Computed values

* Ir<sub>7</sub>Cd (#225): r2SCAN electron-phonon interaction constant lambda 0.502, conduction-electron mean free path at room temperature 6.082 nm